[N12] LiLaTiO4 in P4/nmm: calculated band gap = 2.27 eV